Within r2SCAN, from the Fermi surface, Y$_{5}$Rh$_{3}$ [P6$_{3}$/mcm] is found to have a mean plasma energy ħω_p of 2.36 eV.
Tl$_{2}$Sb [I4/mmm] was studied in r2SCAN, where its magnetization M equals 0.00 μB per atom.
TiRhBe$_{2}$ [Fm$\bar{3}$m] was studied in r2SCAN, where its magnetization M equals 0.00 μB per atom.
Within r2SCAN, L21 Ni$_{2}$TaAl is found to have a magnetization M of 0.00 μB per atom.
Within r2SCAN, Li$_{2}$CaAs$_{2}$ [I4/mmm] is found to have a magnetization M of 0.00 μB per atom.
ordered IrTe$_{1.75}$Se$_{0.25}$ [P3m1] was studied in r2SCAN+rVV10, where its magnetization M equals 0.00 μB per atom.
K$_{2}$PbSnO$_{3}$ [R3m] was studied in HSE06, where its computed band gap equals 2.03 eV.
Fe$_{2}$Al [P$\bar{3}$m1] was studied in phonons alone in PBEsol, with the spins held in order, at 300 K, where its ρ$_{ph}$(300 K) equals 7.96 μΩ-cm and its phonon-limited electron MFP at room temperature equals 14.8 nm.